compound & symmetry & system & theory & remark & result \\
\hline
cyclo[C(CCH$_{2}$)CHCHCHCH]* on Co/Si-terminated CoSi$_{2}$(110) & - & - & detailed balance with unit sticking on RPBE//rev-vdW-DF2 & the same calculation in rev-vdW-DF2 missed its lab check on binding energies & log10 of the desorption rate constant in s⁻¹ at 200 °C 7.4; log10 of the desorption rate constant in s⁻¹ at 300 °C 9.6; log10 of the desorption rate constant in s⁻¹ at 400 °C 11.1 \\
SiH$_{2}$I adsorbed on silicon-terminated Mo$_{3}$Si(110) after deposition of 8.9 at./nm² of silicon & - & 1.35 nm² cell & optB88-vdW//rev-vdW-DF2 & the same calculation in rev-vdW-DF2 missed its lab check on clean surfaces; an adsorbed state may be short-lived; the clean surface was searched harder than the layer & change in E$_{ads}$ with respect to the pristine surface (positive = less strongly bound) 0.36 eV \\
otherwise clean pseudomorphic Si$_{0.5}$Ge$_{0.5}$(001)-2×1 on Si (−2.0% in-plane strain) & - & reaction GeCl3* → GeCl2* + Cl* (decomposition of an adsorbed fragment; the group's Cl moves to a surface Si atom that is two bonds from its site, and its Ge atom bonds to a surface Ge atom that is two bonds from its site) at the two atoms of one dimer (Si-GeCl3 and Si-Cl), 2.36 nm² cell & r2SCAN+rVV10 & a state with two lone dangling bonds may have a lower, spin-polarized form; one random arrangement of the alloy; the reference surface relaxed to a lower form; the surface rearranged as it relaxed & ZPE(final state) − ZPE(initial state) 0.01 eV \\
AlH2(N(CH3)3) adsorbed on Al-terminated D023-ZrAl3(110) & - & - & r2SCAN+rVV10//rev-vdW-DF2 & the same calculation in rev-vdW-DF2 missed its lab check & formation energy taking Al(s), CH$_{4}$(g), NH$_{3}$(g) and H$_{2}$(g) as the reference states 1.20 eV \\
the reaction SiHBr2* → SiHBr* + Br* on Si-terminated Mo5Si3(110) & - & - & RPBE//rev-vdW-DF2 & not checked against measurements & energy change of the surface reaction, each species adsorbed on its own -0.26 eV \\
cubic Y2O3 & Ia-3 & Al on Y's site next to interstitial O, charge 0, on the Y site with 6 O at 2.25 to 2.33 Å & r²SCAN & such values missed their lab check, which had only other elements & defect-induced change in the 3d binding energy of one yttrium atom 3.2 Å from the center of the defect (initial-state model, relative to the perfect crystal) 0.05 eV; Y 3d binding-energy shift from the defect-free crystal in the initial-state approximation (average of 2 atoms 3.4 Å from the defect center) -0.04 eV; average initial-state Y 3d core-level shift (CLS, binding-energy scale) from pristine bulk for 2 atoms in the shell 3.6 Å from the defect center, lower in value of the shell's 2 environments 0.12 eV; initial-state ΔE$_{B}$(Y 3d) w.r.t. perfect crystal (one atom at r = 3.6 Å from defect center, higher-valued of 2 site types at this r) 0.23 eV; defect-induced change in the 3d binding energy of one yttrium atom 4.0 Å from the center of the defect (initial-state model, relative to the perfect crystal) 0.24 eV \\
AlN(0001) with 3/4 ML of F (1 ML = one per top-layer Al atom) & - & surface Al atom (bonded to 3 N; 2.0 Å below the adsorbate-free surface's top heavy atom) beside intact adsorbed MoO2Cl2, coverage 1.00 per nm² & HSE06 ΔSCF on r2SCAN+rVV10 geometries & its lab check passed, but had no case like this; the slab has an unscreened polarization field; the slab's own field lowers the top's lines by roughly 0.55 eV against the substrate's; a bond of the surface opens & Al 2p3/2 relative binding energy (substrate line set to zero) 0.77 eV \\
amorphous SiO$_{2}$ with 4.1 F atoms/nm² & - & Mo atom (bonded to 4 N) of intact adsorbed Mo(NtBu)2(NMe2)2, coverage 0.69 per nm² & PBEsol ΔSCF on r2SCAN+rVV10 geometries & its lab check passed, but had no case like this; one small patch, and a learned potential made the glass; the surface is metastable, as it has a lower form; its calibration, in a metal, may not carry over; less sure for a transition metal in a compound & Mo 3d5/2 BE (vs. E$_{vac}$ of the adsorbate-free surface, one-point calibration to experiment) 235.87 eV \\